Within r2SCAN+rVV10, Cs3PaNp2S6 (space group C2/m, monoclinic) is found to have a states at the Fermi level per eV per atom of its element (Pa 6d) of 0.42, a states at the Fermi level per eV per atom of its element (Pa 5f) of 2.06, a states at the Fermi level per eV per atom of its element (Np 6d) of 0.63, a states at the Fermi level per eV per atom of its element (Np 5f) of 0.44 and a states at the Fermi level per eV per atom of its element (S 3p) of 0.042.
Within r²SCAN, Ag2Ga6Al (space group P-6m2) is found to have a states at the Fermi level per eV per atom of its element (Ag 4d) of 0.057, a states at the Fermi level per eV per atom of its element (Ga 4s) of 0.12, a states at the Fermi level per eV per atom of its element (Ga 4p) of 0.29 and a states at the Fermi level per eV per atom of its element (Al 3p) of 0.24.
Rh6PdPt2 (space group P42/mnm, tetragonal) was studied in r²SCAN, where its states at the Fermi level per eV per atom of its element (Rh 4d) equals 1.79, its states at the Fermi level per eV per atom of its element (Pd 4d) equals 0.93 and its states at the Fermi level per eV per atom of its element (Pt 5d) equals 1.10.
Within r²SCAN, V6AuAs (space group Pm-3, cubic) is found to have a states at the Fermi level per eV per atom of its element (V 3d) of 0.60, a states at the Fermi level per eV per atom of its element (Au 5d) of 0.077, a states at the Fermi level per eV per atom of its element (As 4s) of 0.007 and a states at the Fermi level per eV per atom of its element (As 4p) of 0.058.
YPdSb2 (space group P4/nmm, tetragonal) was studied in r²SCAN, where its states at the Fermi level per eV per atom of its element (Y 4d) equals 0.57, its states at the Fermi level per eV per atom of its element (Pd 4d) equals 0.41, its states at the Fermi level per eV per atom of its element (Sb 5s) equals 0.032 and its states at the Fermi level per eV per atom of its element (Sb 5p) equals 0.50.
Sc2Fe6Ge3 (space group P-62m) was studied in r²SCAN, where its states at the Fermi level per eV per atom of its element (Sc 3d) equals 0.67, its states at the Fermi level per eV per atom of its element (Fe 3d) equals 0.60, its states at the Fermi level per eV per atom of its element (Ge 4s) equals 0.017 and its states at the Fermi level per eV per atom of its element (Ge 4p) equals 0.28.
Within r²SCAN, Cu2Au7 (space group P-62m) is found to have a states at the Fermi level per eV per atom of its element (Cu 3d) of 0.091 and a states at the Fermi level per eV per atom of its element (Au 5d) of 0.077.
Within r²SCAN, La4Ag2In5 (space group P2/m, monoclinic) is found to have a states at the Fermi level per eV per atom of its element (La 5d) of 1.15, a states at the Fermi level per eV per atom of its element (La 4f) of 0.12, a states at the Fermi level per eV per atom of its element (Ag 4d) of 0.047, a states at the Fermi level per eV per atom of its element (In 5s) of 0.043 and a states at the Fermi level per eV per atom of its element (In 5p) of 0.50.
CrMn4Co3 (space group P4/mmm) was studied in r²SCAN, where its states at the Fermi level per eV per atom of its element (Cr 3d) equals 0.47, its states at the Fermi level per eV per atom of its element (Mn 3d) equals 0.44 and its states at the Fermi level per eV per atom of its element (Co 3d) equals 0.53.
Cu5Au2Zn2 (space group C2, monoclinic) was studied in r²SCAN, where its states at the Fermi level per eV per atom of its element (Cu 3d) equals 0.084, its states at the Fermi level per eV per atom of its element (Au 5d) equals 0.068 and its states at the Fermi level per eV per atom of its element (Zn 3d) equals 0.006.
Mg2FeIr5B2 (space group P4/mbm, tetragonal) was studied in r²SCAN, where its states at the Fermi level per eV per atom of its element (Fe 3d) equals 0.43, its states at the Fermi level per eV per atom of its element (Ir 5d) equals 0.28 and its states at the Fermi level per eV per atom of its element (B 2p) equals 0.16.
Within r²SCAN, YIr3B (space group Pm-3m, cubic) is found to have a states at the Fermi level per eV per atom of its element (Y 4d) of 0.032, a states at the Fermi level per eV per atom of its element (Ir 5d) of 0.74 and a states at the Fermi level per eV per atom of its element (B 2p) of 0.016.
Zr2MnGe2 (space group P4/mbm) was studied in r²SCAN, where its states at the Fermi level per eV per atom of its element (Zr 4d) equals 0.89, its states at the Fermi level per eV per atom of its element (Mn 3d) equals 0.93, its states at the Fermi level per eV per atom of its element (Ge 4s) equals 0.006 and its states at the Fermi level per eV per atom of its element (Ge 4p) equals 0.090.
Within r²SCAN, Sc3Ga3Al (space group C2/m, monoclinic) is found to have a states at the Fermi level per eV per atom of its element (Sc 3d) of 0.83, a states at the Fermi level per eV per atom of its element (Ga 4s) of 0.025, a states at the Fermi level per eV per atom of its element (Ga 4p) of 0.23 and a states at the Fermi level per eV per atom of its element (Al 3p) of 0.20.
Rh5Ga6 (space group Immm, orthorhombic) was studied in r²SCAN, where its states at the Fermi level per eV per atom of its element (Rh 4d) equals 0.37, its states at the Fermi level per eV per atom of its element (Ga 4s) equals 0.033 and its states at the Fermi level per eV per atom of its element (Ga 4p) equals 0.18.
Within r²SCAN, BaAuGe (space group P-6m2, hexagonal) is found to have a states at the Fermi level per eV per atom of its element (Ba 5d) of 0.60, a states at the Fermi level per eV per atom of its element (Au 5d) of 0.21, a states at the Fermi level per eV per atom of its element (Ge 4s) of 0.026 and a states at the Fermi level per eV per atom of its element (Ge 4p) of 1.36.
Within r²SCAN, Y6RhSn2 (space group P-62m) is found to have a states at the Fermi level per eV per atom of its element (Y 4d) of 0.77, a states at the Fermi level per eV per atom of its element (Rh 4d) of 0.36, a states at the Fermi level per eV per atom of its element (Sn 5s) of 0.015 and a states at the Fermi level per eV per atom of its element (Sn 5p) of 0.35.
Within r2SCAN+U+rVV10, AgPb2MnCl8 (space group P2/m, monoclinic) is found to have a states at the Fermi level per eV per atom of its element (Ag 4d) of 0.95, a states at the Fermi level per eV per atom of its element (Pb 6s) of 0.15, a states at the Fermi level per eV per atom of its element (Pb 6p) of 0.026, a states at the Fermi level per eV per atom of its element (Mn 3d) of 0.32 and a states at the Fermi level per eV per atom of its element (Cl 3p) of 0.31.
Mg3ZnGa (space group P1, triclinic) was studied in r²SCAN, where its states at the Fermi level per eV per atom of its element (Zn 3d) equals 0.007, its states at the Fermi level per eV per atom of its element (Ga 4s) equals 0.069 and its states at the Fermi level per eV per atom of its element (Ga 4p) equals 0.53.
Within r²SCAN, MnCrN2 (space group P63/mmc, hexagonal) is found to have a states at the Fermi level per eV per atom of its element (Mn 3d) of 0.24, a states at the Fermi level per eV per atom of its element (Cr 3d) of 0.44 and a states at the Fermi level per eV per atom of its element (N 2p) of 0.11.
ordered RuSn0.5Si0.5 (space group P4/mmm, tetragonal) was studied in r²SCAN, where its states at the Fermi level per eV per atom of its element (Ru 4d) equals 0.35, its states at the Fermi level per eV per atom of its element (Sn 5s) equals 0.073, its states at the Fermi level per eV per atom of its element (Sn 5p) equals 0.13 and its states at the Fermi level per eV per atom of its element (Si 3p) equals 0.070.
PdAg (space group Pmmn, orthorhombic) was studied in r²SCAN, where its states at the Fermi level per eV per atom of its element (Pd 4d) equals 0.45 and its states at the Fermi level per eV per atom of its element (Ag 4d) equals 0.043.
Sc3NiIr2Al3 (space group P-62m) was studied in r²SCAN, where its states at the Fermi level per eV per atom of its element (Sc 3d) equals 0.69, its states at the Fermi level per eV per atom of its element (Ni 3d) equals 0.36, its states at the Fermi level per eV per atom of its element (Ir 5d) equals 0.37 and its states at the Fermi level per eV per atom of its element (Al 3p) equals 0.44.
Y2HfRh2 (space group P4/mbm, tetragonal) was studied in r²SCAN, where its states at the Fermi level per eV per atom of its element (Y 4d) equals 0.74, its states at the Fermi level per eV per atom of its element (Hf 5d) equals 1.08 and its states at the Fermi level per eV per atom of its element (Rh 4d) equals 0.28.